According to PBE+D3(BJ), TiMoS₂Se₂ [P3m1, no. 156] has an electronic density of states at the Fermi level N(EF) of 0.202 states/eV per atom.

At the r2SCAN level, ZrPtSi₂ [Pmn2₁, no. 31] shows a calculated band-gap energy of 0.00 eV.

According to MACE-MPA-0+D3(BJ) (machine-learned potential), Cs2PbSnBr6 [Fm-3m] (+1.6% uniaxial strain along [001], other dimensions held) has an energy difference ΔE with respect to the unstrained lattice of 1.454 meV/atom and an axial stress under uniaxial loading (tensile positive) of 0.699 GPa.

At the HSE06@PBE level, ordered Sn₁.₅Ge₀.₅SiN₄ [Pm, no. 6] (at a pressure of 2 GPa) shows a calculated band-gap energy of 2.60 eV.